First-principles data

When the (010) surface plane of monoclinic InGaAl2N4 [Cm] (4.8 Å film) is calculated with DFT (PBEsol), the mean nearest-neighbor separation is 1.873 Å, the distance between the top and bottom atomic planes of the slab is 3.521 Å and the minimum interatomic distance is 1.806 Å.
When the (110) surface plane of Heusler VCo2Sn (8.4 Å film) is calculated with DFT (PBEsol), the mean density of states in a window of roughly ±0.2 eV centred on E_F is 0.887 states/eV per atom, the spin polarisation of the electronic states near the Fermi level is 3.40 % and the max. atomic spin moment m_s is 0.850 μ_B.